DFT results

TiBr4* + SiI3* → TiBr3* + SiBrI3* on the Si-terminated C49-TiSi2(021) surface, Miller indices referred to axes a < c < b by harmonic transition-state theory on r²SCAN+rVV10//rev-vdW-DF2 (remark: the same calculation in rev-vdW-DF2 missed its lab check on barriers; the surface itself rearranges; close to its periodic image, so may depend on the cell's size; only an estimate, as no saddle converged; further bonds break past the saddle) => common logarithm of the rate constant of the back reaction in s⁻¹ per site, at 300 °C and unit coverages 7.2
CH3CH(CH3)OH* → CH3CH(CH3)O* + H* on Ir(111) precovered with 7.8 Cl/nm², cell cross-section 1.03 nm^2 by rev-vdW-DF2 (remark: the barrier may be too high, as the path starts above the reactants' lowest state; the search may have missed a lower arrangement of the layer) => O–H distance in the transition state, breaking bond 1.49 Å, TS imaginary mode frequency with a frozen slab (absolute value) 621 cm^-1, q_ads(TS), net Bader charge -0.10 e, ZPE(TS) − ZPE(reactant state) -0.20 eV